DFT results

crystal  case  functional  remark  portion of the band attributable to the stated motion [%]
α-cristobalite SiO2(101) with 4.9 single silanols per nm²  band of the torsion of OH bonded to Hf (mixed with the motion of the slab's own bonds; one mode per cell) at the reacting site after the step O-Hf(C5H5)2Cl* + H2O → O-Hf(C5H5)2(OH)* + HCl (earlier: HfCp2Cl2 binds at O-H and loses Cl as HCl), 1.6 nm² cell  r²SCAN+rVV10  the product may have lower forms; less sure, as it couples to atoms that were held  55